Calculations on the band of the torsion of OH bonded to Ga (mixed with the Ga-O stretch of OH2 bonded to Ga; the 3rd highest in wavenumber of 4 such; one mode per cell) on GaN(0001) with H2O on one quarter of the topmost Ga atoms and OH on all the others (cell area 1.0 nm²) with r²SCAN+rVV10 (remark: the slab has an unscreened polarization field) yield a proportion of the band due to the named motion of 63 %.

Calculations on a C atom (bonded to H, O and 2 C) of intact adsorbed iPrOH on hydroxyl-covered wurtzite-type ZnO(0001) bearing 5.6 bridge-bonded OH groups per square nanometer (θ = 0.92 nm⁻²) with r²SCAN ΔSCF on r²SCAN+rVV10 geometries (remark: not checked against measurements; the slab has an unscreened polarization field; at best metastable, as a reacted form is lower; a bond of the surface opens) yield a ΔBE(C 1s) vs. gas-phase iPrOH C bonded to H, O and 2 C of -2.17 eV, an initial-state part of the C 1s shift (relative to C bonded to H, O and 2 C in gaseous iPrOH) of -0.72 eV and a final-state (screening) part of the C 1s shift (relative to C bonded to H, O and 2 C in gaseous iPrOH) of -1.45 eV.

Calculations on the (Mg_Al–Ti_Al) defect complex in 2H-AlN (charge +1, spin 1/2, about Cs symmetry, nucleus: N with 4 Al at 1.89 to 1.90 Å, 2.91 Å from the atom with the most spin) with r²SCAN on HSE06 geometries (remark: in a test radical the isotropic part was over 25% off the all-electron value) yield an isotropic hyperfine parameter A_iso of ¹⁴N of 3.82 MHz and a ¹⁴N anisotropic hyperfine constant b (A∥ = a + 2b) of 3.59 MHz.

With LDA on PBEsol geometries, we obtain for Mo72Si18N10 (amorphous) (prepared by the melt-quenching technique) (remark: a learned potential made the glass) an electronic density of states at the Fermi energy of 0.68 states/(eV atom).

Calculations on the band of the Si-O stretch of O bonded to Hf and Si (mixed with the bend of OH bonded to Hf and Si; Hf-O stretch of O bonded to Hf and Si; one mode per cell) at the reacting site before the step O-HfCl(OH)2* + H2O → O-Hf(OH)3* + HCl (earlier: HfCl4 binds at O-H and loses Cl as HCl, then H2O replaces the grafted group's Cl with OH, releasing HCl (twice)) on OH-terminated α-cristobalite SiO2(101) with 4.9 single Si-OH groups per nm² (cell area 1.6 nm²) with r²SCAN+rVV10 yield an average length of the stretching bonds of 1.615 Å, a bond-projected interatomic force constant in Cartesian coordinates of 25.1 eV/Å² and a proportion of the band due to the named motion of 37 %.

With RPBE, we obtain for Ca segregated at the Σ5 (310)[001] symmetric tilt grain boundary in fcc Cu (1 solute atom per 0.81 nm²) (remark: only its sign in r2SCAN was checked against measurements) a Rice-Wang change in work of separation per solute atom, solute at its most stable site on either fracture surface (negative if embrittling) of -0.54 eV.

Calculations on an O atom (bonded to 3 In; to 4 In without the defect; 3.65 Å from the defect) at an O vacancy holding two H (charge +2; as one H on metal and a hydroxyl; the missing O was bonded to 4 In; nearest metals In at 2.0 Å, In at 2.3 Å, In at 2.4 Å, In at 2.9 Å and In at 4.0 Å) in amorphous In2O3 with HSE06 on r²SCAN geometries (remark: such values missed their lab check; a learned potential made the glass; the sign means little, as η is near 1) yield a nuclear quadrupole coupling constant C_Q of ¹⁷O of -4.82 MHz.

With r²SCAN+rVV10, we obtain for HfCp(NMe2)3 adsorbed on bare C54-TiSi2(001) (molecular adsorbate, areal density 0.64 nm⁻²) (remark: not checked against measurements; partly dissociated, with a bond stretched by over 18%; the thin slab distorts; the surface is metastable, as it has a lower form; at best metastable, as a reacted form is lower in r2SCAN+rVV10) an adsorption energy, defined as E(adsorbate/surface) − E(surface) − E(free adsorbate) of -2.17 eV.

With DFT (r2SCAN), we obtain for an extra C atom in amorphous Ta4N (mean over cells, without zero-point energy) (remark: not checked against measurements; a cell of the glass isn't fully settled; the settled glass's own saddles weren't calculated, which makes the barrier unsure; for H in metallic glasses such barriers are mostly above the measured ones; a learned potential made the glass) a permeation activation energy per atom relative to diamond of 0.81 eV.

Calculations on B migration at Mo(111) (toward the bulk) (1.9 B atoms per nm², from the lowest-energy adsorption site to the lowest-energy subsurface site at depth ≤ 2.15 Å) with RPBE on rescaled rev-vdW-DF2 geometries (remark: not checked against measurements; a whole plane shifted sideways, so it may depend on the slab's size) yield a ZPE-uncorrected overall barrier of 2.25 eV.

With ωB97M-V//ωB97X-D3(BJ), we obtain for gaseous RhH(acac)(SH) (acac: acetylacetonate) a singlet–triplet splitting E(T) − E(S) of 40.9 kJ/mol.

With DFT (PBEsol), we obtain for Zn4 cluster adsorbed on clean TaC(100) (best structure from the search, no reaction with the substrate) (remark: the same calculation in r2SCAN+rVV10 missed its lab check) a −E_form per atom of the adsorbed cluster, relative to isolated adatoms (positive = stable) of 0.56 eV, a detachment energy of one atom to an isolated adatom of 0.84 eV, an excess energy per atom relative to the bulk metal of 0.37 eV, an average energy per atom needed to remove all atoms of the cluster from the surface to vacuum as free atoms of 1.21 eV and a fragmentation energy into adsorbed clusters of 2 and 2 atoms of 1.01 eV.

Calculations on the (H_i–H_i) defect complex in zircon (ZrSiO4) (charge -1, spin 1/2, about C1 symmetry, nucleus: O with 1 Si at 1.61 Å and 2 Zr at 2.22 to 2.23 Å, 2.23 Å from the atom with the most spin) with PBEsol on HSE06 geometries (remark: this charge is never the stable one) yield a ¹⁷O Fermi contact term of 3.20 MHz, a ¹⁷O dipolar hyperfine coupling T (A∥ = a_iso + 2T) of -0.56 MHz and a site spin magnetisation (Voronoi-cell integration) of 0.015 electrons.

Calculations on Ru36Mo24N40 (amorphous) (prepared by the melt-quenching technique) with r²SCAN on PBEsol geometries (remark: some light atoms bonded to each other; not fully relaxed; a learned potential made the glass) yield an electronic density of states at the Fermi energy of 0.55 states/(eV atom).

With r²SCAN+rVV10, we obtain for the reaction Sn* + PMe3(g) → Sn(PMe3)* at a top Sn atom (originally bonded to 5 O and 1 F) on fluorine-terminated rutile SnO2(110) at 9.3 F nm⁻² (1.29 nm² surface cell) (remark: not checked against measurements; a state may be metastable; sensitive to the slab's thickness) a reaction energy of the ligand's uptake of -0.56 eV.

Calculations on the reaction Cu(P(CH3)3)(Cp)* → Cu(cyclo[CCHCHCHCH])(P(CH3)3)* + H* on Al-terminated θ-CuAl2(001) precovered with 6.6 CH3 per nm² (surface cell area 1.83 nm²) with RPBE//rev-vdW-DF2 (remark: the layer rearranges into a higher form than its reference, and a lower one may exist; it binds differently on the clean surface) yield a ΔETS relative to the clean surface (gas-phase reference for both) of 2.46 eV.

Calculations on a (100)-oriented freestanding β-Ga2O3 (C2/m) film 6 cation layers thick (Miller indices referred to a 12.2 × 3.0 × 5.8 Å cell, 2×1 surface cell, 5 H2O adsorbed per 35 Å² cell on each surface) with r²SCAN+rVV10 (remark: the same calculation in HSE06 missed its lab check; some molecules are loosely bound and turn easily; sensitive to the arrangement of H; the k-mesh can miss a band edge) yield an IP (bulk VBM, higher-vacuum-level side) of 5.75 eV and an ionization energy from the bulk VBM at the surface with the lower vacuum level of 5.70 eV.

With RPBE on r²SCAN geometries, we obtain for Re diffusing by the vacancy mechanism in MoN [Pnma, no. 62] (Mo-site substitution plus Mo vacancy, b < c < a cell convention) (remark: not checked against measurements; the perfect host can distort, which makes this less sure; activation energies built on it missed their lab check) a migration barrier Em (∥ [100]) of 2.73 eV, an upper bound on the barrier to 3D long-range migration, Em of 2.99 eV and a maximum saddle-point energy of the dopant-moving jumps, with the lowest dopant–vacancy pair as zero of 2.16 eV.

With LAK ΔSCF on r²SCAN geometries, we obtain for an In atom (neighbours O at 2.06, 2.09, 2.21, 2.36 and 2.41 Å; H at 1.86 Å; nearest metal Zn at 3.11 Å; 1.86 Å from the defect) at interstitial H (charge -1; as H on metal; nearest metals In at 1.9 Å, In at 2.5 Å, In at 2.5 Å, Zn at 2.5 Å and Ga at 2.7 Å) in a-In–Ga–Zn–O with cation ratio In:Ga:Zn = 2:1:3 (remark: not checked against measurements; a learned potential made the glass; usually not the lowest form at this charge; without the cell's charged background, about 0.2 eV higher per unit of positive charge) an In 3d XPS binding energy shift vs. the mean over In atoms in the defect-free film of -0.27 eV.

With hybrid DFT (HSE06), we obtain for In on Zr's site in monoclinic ZrO2 [P21/c] (charge +1, spin 1, about C1 symmetry, nucleus: O with 3 Zr at 2.10 to 2.17 Å and 1 O at 2.32 Å, 5.07 Å from the atom with the most spin) (remark: a lower, rearranged state exists) a ¹⁷O principal hyperfine coupling constant (smallest in magnitude) of -0.18 MHz, an intermediate-magnitude principal value of the ¹⁷O hyperfine tensor of 0.31 MHz, a principal component of A(¹⁷O) with the largest absolute value of -72.6 MHz and a core-polarization contribution to the ¹⁷O isotropic hyperfine coupling constant of 20.8 MHz.

Calculations on an O atom (neighbours Zn at 1.91 Å (which has 4 O), Zn at 1.93 Å (4 O), In at 2.06 Å (5 O)) in a-In–Ga–Zn–O with cation ratio In:Ga:Zn = 1:1:2 (non-defective cell, melt-quench realization 7, spectrum broadened by 1 eV, photon energies calibrated using the experimental ZnO peak) with r²SCAN with a full core hole (remark: such values missed their lab check; a learned potential made the glass) yield an O K-edge absorption onset at a cross section of 0.25 Mb of 531.42 eV, an O K-edge XAS intensity-weighted average energy (IWAE, 528–548 eV) of 538.70 eV, an O K-edge XANES peak energy (peak 1 of 4) of 534.4 eV, an O K-edge absorption peak energy (2nd of 4 peaks) of 537.9 eV, an O K-edge photoabsorption peak location (no. 3 of 4) of 541.3 eV and a position of the 4th of 4 absorption peaks at the O K edge of 547.1 eV.

Calculations on the (Hf_Al–V_O) defect complex in corundum (Al2O3) (charge +1, atom: O with 3 Al at 1.86 to 1.99 Å and 1 Hf at 1.99 Å, 2.0 Å from the defect) with HSE06 ΔSCF on r²SCAN geometries (remark: such values missed their lab check) yield an EB(O 1s) − EB(O 1s, perfect crystal) of 0.64 eV.

Calculations on the reaction Rh(acac)(cod)* + H* → Rh(cod)* + Hacac* on Rh(100) (Hacac: acetylacetone (enol), acac: acetylacetonate, cod: 1,5-cyclooctadiene) with harmonic transition-state theory on r²SCAN+rVV10//rev-vdW-DF2 (remark: the same calculation in rev-vdW-DF2 missed its lab check on barriers; the saddle is only one stage's, and another may be higher; DFT didn't follow the whole path) yield a log10(kf/s⁻¹) at 200 °C, per site at unit coverages of 2.7, a log10(kf/s⁻¹) at 300 °C, per site at unit coverages of 4.6, a log10(kf/s⁻¹) at 400 °C, per site at unit coverages of 5.9 and a log₁₀(k_−1/s⁻¹), reverse step, per site with θ = 1 for each reacting adsorbate, T = 300 °C of 4.4.

With hybrid DFT (HSE06), we obtain for the (N_O–N_O) defect complex in HfZrO4 [Pc, no. 7] (polar orthorhombic phase, Hf and Zr in alternate (001) planes, charge +3, spin 1/2, on the O site with 2 Hf and 1 Zr at a mean 2.11 Å and the O site with 2 Hf and 2 Zr at a mean 2.19 Å, about C1 symmetry, nucleus: Zr with 5 O at 1.97 to 2.20 Å and 2 N at 2.26 to 2.42 Å, 2.42 Å from the atom with the most spin) an e²qQ/h (⁹¹Zr) of -58.0 MHz, a quadrupole asymmetry parameter of 0.56, a site spin magnetisation (Voronoi-cell integration) of 0.058 electrons, a s-orbital spin population in the atom's PAW sphere of 0.003 electrons, an atomic p spin population ρp (PAW sphere) of 0.003 electrons and a d-projected spin magnetization within the atom's PAW sphere of 0.035 electrons.

Calculations on an O atom (bonded to 3 Ga; 2.66 Å from the defect) (the higher in coupling of 2 such) at an O vacancy holding two H (charge 0; as two H on metals; the missing O was bonded to 3 Ga; nearest metals Ga at 1.7 Å, Ga at 1.9 Å, Ga at 2.3 Å, Ga at 3.3 Å and Ga at 3.4 Å) in amorphous Ga-Zn-O with Ga:Zn = 5:1 with DFT (r2SCAN) (remark: such values missed their lab check; a learned potential made the glass) yield a nuclear quadrupole coupling constant C_Q of ¹⁷O of 6.20 MHz and a η (EFG) of 0.46.

With r²SCAN ΔSCF on HSE06 geometries, we obtain for a Ga atom (bonded to 3 N at 1.85 to 1.99 Å; 1.9 Å from the defect's centre; 1.4 Å into the Al0.25Ga0.75N from the interface at the N face (000-1) of Al0.25Ga0.75N) at an N vacancy (charge +1; 0.8 Å into the Al0.25Ga0.75N from the interface at the N face (000-1) of Al0.25Ga0.75N) in a stack of Si3N4 on the polar faces of Al0.25Ga0.75N (remark: atoms' shifts narrowly missed their lab check; one small model of the interface) a ΔBE (Ga 2p, same atom, with defect minus without) of 0.48 eV.

Calculations on the reaction Ni(dmap)2* + H* → Ni(dmap)* + Hdmap* on Al-terminated NiAl(100) (Hdmap: 1-dimethylamino-2-propanol, dmap: 1-dimethylamino-2-propoxide) with r²SCAN+rVV10//rev-vdW-DF2 (remark: this method puts whole depositions too far uphill; a bond is so stretched that an adsorbate may be little more than its pieces) yield a ΔEr (each adsorbed species calculated separately) of 0.91 eV.

With optB88-vdW//rev-vdW-DF2, we obtain for NH2(ads) on Ir(211) (1.6 CH3C5H4/nm² preadsorbed) (surface cell area 1.82 nm²) (remark: the same calculation in rev-vdW-DF2 missed its lab check on clean surfaces) a ΔE_form (ref. NH3(g) and H2(g)) of -1.11 eV.

Calculations on gaseous W(CO)4(NCMe) (name: (acetonitrile)tetracarbonyltungsten) with ωB97X-D3(BJ) yield a smallest ∠(C–W–N) of 83 °.

With r²SCAN on HSE06 geometries, we obtain for the (Hf_La–O_i) defect complex in A-La2O3 (charge 0, spin 1/2, about Cs symmetry, nucleus: La with 8 O at 2.38 to 2.97 Å, 2.97 Å from the atom with the most spin, mean of 2 alike) (remark: this charge is never the stable one) a site spin magnetisation (Voronoi-cell integration) of -0.008 electrons.

Calculations on the reaction Co(acac)3(g) + 3/2 Al(CH3)2Cl(g) → CoAl(s) + 1/2 AlCl3(g) + 9/2 C2H4(g) + 6 CO(g) + 3 CH4(g) (acac: acetylacetonate) with ωB97M-V with measured sublimation enthalpies and rev-vdW-DF2's formation energy of the solid (remark: this method missed its lab check) yield an enthalpy change of the reaction at 298 K of 5.08 eV.

Calculations on P [Cmce, no. 64] (black phosphorus structure, a < c < b, uniaxial tension along [001], other stresses relaxed) with r²SCAN+rVV10 yield a gap between the layers (at 0% tensile strain) of 3.223 Å, a gap between the layers (at 1% tensile strain) of 3.233 Å, a gap between the layers (at 2.5% tensile strain) of 3.247 Å, a gap between the layers (at 5% tensile strain) of 3.271 Å, a gap between the layers (at 7.5% tensile strain) of 3.294 Å and a gap between the layers (at 10% tensile strain) of 3.314 Å.